Formula	Space group	Case	Functional	Result
rhombohedral MgO3Sn	R32	-	DFT-PBEsol	a-axis lattice constant 5.256 angstrom; lattice parameter c 14.19 angstrom; density 5.607 g/cm³; average nearest-neighbor distance 2.046 angstrom; Mg–neighbour distance averaged over the 6 closest atoms 2.119 angstrom
tetragonal AlGaN2	P4/mmm	(110)-oriented surface, 12.4 Å thick film	DFT-PBEsol	γ_surf 1.24 J m⁻²